At the WC level, Al (space group Fm-3m) shows a density of states within about 0.2 eV of the Fermi level of 0.390 states/eV per atom and a mean Fermi velocity of 14.99 10⁵ m/s.